Simulation summary

We ran r2SCAN on YPtIn₆ in P4/mmm and found that its 5p-projected electron count per In site in the occupied bands is 2.1 and its mean energy of the filled indium 5p states measured from the Fermi level is -3.71 eV.
We ran r2SCAN on the 151Eu nuclear gamma resonance (NGR) spectrum of Ba₂Eu₃Si₇ in P-62m and found that its Eu Mössbauer shift δ (w.r.t. EuF₃) is -8.3 mm/s, its quadrupole coupling eQV_zz at the Eu site is 4.02 mm/s, its V_zz at the Eu nucleus is 3.20 ×10²¹ V/m² and its electric field gradient asymmetry η at the europium nucleus is 0.20.
We ran r2SCAN+rVV10 on Fr₃K(TeO₃)₂ in P-3m1 and found that its average volume per atom is 25.1 Å3/atom.
We ran r2SCAN+rVV10 on RbAmS₄ in P4/nbm and found that its Drude plasma energy ħΩ_p is 0.71 eV, its r.m.s. Fermi speed is 0.99 ×10⁵ m/s, its resistivity–mean free path product (ρλ) is 115 ×10⁻¹⁶ Ω m², its min. plasma freq. is 0.08 eV, its largest principal plasma frequency is 0.87 eV and its resistivity × MFP along the best axis is 77.9 ×10⁻¹⁶ Ω m².